Simulation summary

| crystal | space group | case | theory | remark | energy of substitution [eV] |
|---|---|---|---|---|---|
| hexagonal Hf-Rh-Sn compound Hf$_6$RhSn$_2$ | P$\bar{6}$2m, No. 189 | Nb substitutional on Hf (13-fold site), 1 in 18 | PBEsol | - | 0.50 |
| tetragonal SrTiO$_3$ | I4/mcm, No. 140 | Ca substitutional on Ti, 1 in 8 | r2SCAN+rVV10 | - | 7.43 |
| fergusonite LuNbO$_4$ | C2/c, No. 15 | Pt substitutional on Lu, 1 in 4 | mBEEF | doubtful: it includes the strain energy of another functional's geometry | 11.54 |
| BaGe3 | I4/mmm | La substituting for Ba (12-fold site), 1 in 8 | HSE06 | doubtful: it includes the strain energy of another functional's geometry | -0.67 |
| MgTi5Ni6 | C2/m | Ta substituting for Ti (site 2 of 3), 1 in 10 | r2SCAN | - | 0.62 |
| hexagonal iron aluminum silicide (FeAl$_6$Si$_2$) | P$\bar{6}$2m, No. 189 | Ga substitutional on Si, 1 in 6 | r2SCAN+SOC | - | 0.01 |
| monoclinic Mg-In-Ga compound Mg$_7$In$_2$Ga$_2$ | C2/m, No. 12 | Cd substitutional on In, 1 in 6 | r2SCAN | - | 0.04 |
| CuAlTe2 | I-42d | Ag substituting for Cu, 1 in 8 | PBEsol | - | 0.06 |
| tetragonal Cr-Pd-Sn compound CrPd$_{12}$Sn$_3$ | P4/mmm, No. 123 | In substitutional on Sn (site 1 of 2), 1 in 6 | SevenNet-0 (machine-learned potential) | - | 0.13 |
| monoclinic Pt-Ag compound Pt$_7$Ag$_5$ | Cm, No. 8 | Ga substitutional on Pt (site 5 of 7), 1 in 21 | MACE-MPA-0 (machine-learned potential) | - | -1.22 |
| Ba2TlNbO6 | I4/m | Hg substituting for Tl, 1 in 4 | rev-vdW-DF2 | doubtful: it includes the strain energy of another functional's geometry | 2.07 |
| NiAs-type ScTe | - | Nb substitutional on Sc, 1 in 24 | WC | doubtful: it includes the strain energy of another functional's geometry | 2.42 |
| orthorhombic silver zinc iodide (Ag$_2$ZnI$_4$) | Pmn2$_1$, No. 31 | Hg substitutional on Zn, 1 in 4 | PET-OMat-S (machine-learned potential) | - | 0.90 |
| triclinic Pb3 S4 Se2 Sn3 | P$\bar{1}$, No. 2 | Au substitutional on Sn (next to 3 S and 3 Se), 1 in 9 | PET-MAD-S 1.6 (machine-learned potential) | - | 0.74 |
| monoclinic As1 Nb4 P3 | Pm, No. 6 | Se substitutional on As (site 2 of 2), 1 in 4 | r2SCAN+rVV10 | - | -0.30 |
| Sn2Ge2SSe7 | Pm | Al substituting for Ge (next to 2 S and 4 Se), 1 in 4 | HSE06+D3(BJ) | doubtful: it includes the strain energy of another functional's geometry | -1.34 |
| B2 VRu | - | Cu substitutional on vanadium, 1 in 16 | PBEsol | - | -0.32 |
| orthorhombic hafnium zirconium iridium nitride (Hf$_2$ZrIrN) | Cmcm, No. 63 | Pb substitutional on Ir, 1 in 6 | AM05 | doubtful: it includes the strain energy of another functional's geometry | 2.44 |
| rhombohedral hafnium niobium vanadium carbide (Hf$_2$Nb$_2$VC$_5$) | R$\bar{3}$m, No. 166 | Ta substitutional on Nb, 1 in 8 | PBEsol | doubtful: the cell isn't fully relaxed | -0.18 |
| pyrochlore-type In$_2$Si$_2$O$_7$ | - | Ga substitutional on In, 1 in 8 | PBEsol+D3(BJ) | doubtful: it includes the strain energy of another functional's geometry | -0.39 |
| cubic Ti-Ta-Cr compound TiTaCr$_4$ | F$\bar{4}$3m, No. 216 | Nb substitutional on Ti, 1 in 4 | HSE06 | - | 0.28 |
| hexagonal zirconium aluminum antimonide (Zr$_5$AlSb$_3$) | P6$_3$/mcm, No. 193 | Sn substitutional on Al, 1 in 4 | LDA | doubtful: it includes the strain energy of another functional's geometry | 0.23 |
| δ3-MoN | - | Re substitutional on Mo (site 1 of 2), 1 in 16 | rev-vdW-DF2 | doubtful: it includes the strain energy of another functional's geometry | 1.36 |
| hexagonal lithium gold carbide (LiAuC$_2$) | P$\bar{6}$m2, No. 187 | Ag substitutional on Au, 1 in 12 | PBEsol | - | 0.58 |
| SnGe2Si9 | Cm | Bi substituting for Sn, 1 in 4 | r2SCAN | doubtful | 1.17 |
| LiMgH3 | R-3 | Co substituting for Li, 1 in 8 | HSE06 | doubtful: it includes the strain energy of another functional's geometry | 0.67 |
| triclinic As4 Ga3 In3 P2 | P1, No. 1 | Si substitutional on As (site 3 of 4), 1 in 8 | r2SCAN | - | 1.62 |
| monoclinic tantalum telluride (TaTe$_4$) | C2/c, No. 15 | Ni substitutional on Ta, 1 in 6 | MACE-MPA-0+D3(BJ) (machine-learned potential) | doubtful: it relaxed to a cell whose proportions differ from the given one's by over 8% | 2.22 |
| monoclinic Mg-Y-Cu compound MgY$_3$Cu$_8$ | Cm, No. 8 | Au substitutional on Cu (site 3 of 4), 1 in 24 | PET-OMAD-S (machine-learned potential) | - | -0.88 |
| orthorhombic V$_2$O$_5$ | Pmmn, No. 59 | Fe substitutional on vanadium, 1 in 8 | TM | doubtful: it includes the strain energy of another functional's geometry | 5.20 |
| V3Pd2 | I4/mmm | Ti substituting for V (13-fold site), 1 in 15 | HSE06 | - | -0.49 |
| hexagonal titanium cobalt silicide (TiCoSi) | P$\bar{6}$2m, No. 189 | Mn substitutional on Ti, 1 in 9 | PBEsol | - | 1.31 |